Computed values

* tetragonal Ag$_{2}$ZnSn (space group #119): SOGGA11 average DOS within approximately ±0.2 eV of the Fermi level 0.359 states/eV per atom, avg. Fermi velocity v$_{F}$ 9.998 10⁵ m/s